Calculated properties

Cs2ZrTe3O12 (space group P4332) | r2SCAN, with faces that a learned potential relaxed and DFT didn't | formation energy of a 5 nm particle, from slabs that a learned potential relaxed and DFT didn't: -1.622 eV per atom
Na3CoPt2Sn3 (space group P-62m), face: (0 0 1) | r2SCAN+rVV10, with faces that a learned potential relaxed and DFT didn't | formation energy of a 5 nm particle, from slabs that a learned potential relaxed and DFT didn't: -0.079 eV per atom
Zr4O (space group P63/mmc), face: (0 0 1) | r2SCAN, with faces that a learned potential relaxed and DFT didn't | formation energy of a 5 nm particle, from slabs that a learned potential relaxed and DFT didn't: -0.847 eV per atom
GdRhO3 (space group Pnma) | BEEF-vdW, with faces that a learned potential relaxed and DFT didn't | formation energy of a 5 nm particle, from slabs that a learned potential relaxed and DFT didn't: -1.939 eV per atom
CsIrGa4Sb2 (space group P4/mmm), face: (0 0 1) | r2SCAN, with faces that a learned potential relaxed and DFT didn't | formation energy of a 5 nm particle, from slabs that a learned potential relaxed and DFT didn't: -0.265 eV per atom
GdSc3S6 (space group P21/m) | r2SCAN, with faces that a learned potential relaxed and DFT didn't | formation energy of a 5 nm particle, from slabs that a learned potential relaxed and DFT didn't: -2.074 eV per atom
MoZn (space group Amm2) | r2SCAN+rVV10, with faces that a learned potential relaxed and DFT didn't | formation energy of a 5 nm particle, from slabs that a learned potential relaxed and DFT didn't: 0.281 eV per atom
BaCd2WN4 (space group I-42m), face: (0 0 1) | r2SCAN, with faces that a learned potential relaxed and DFT didn't | formation energy of a 5 nm particle, from slabs that a learned potential relaxed and DFT didn't: -0.306 eV per atom
InS (space group P63/mmc) | r2SCAN+rVV10, with faces that a learned potential relaxed and DFT didn't | formation energy of a 5 nm particle, from slabs that a learned potential relaxed and DFT didn't: -0.600 eV per atom
Mn8Si3Sb3 (space group Fmm2) | r2SCAN, with faces that a learned potential relaxed and DFT didn't | formation energy of a 5 nm particle, from slabs that a learned potential relaxed and DFT didn't: 0.007 eV per atom
argutite (germanium dioxide), face: (0 0 1) | r2SCAN, with faces that a learned potential relaxed and DFT didn't | formation energy of a 5 nm particle, from slabs that a learned potential relaxed and DFT didn't: -1.697 eV per atom
SrCoSi (space group P4/nmm) | r2SCAN, with faces that a learned potential relaxed and DFT didn't | formation energy of a 5 nm particle, from slabs that a learned potential relaxed and DFT didn't: -0.257 eV per atom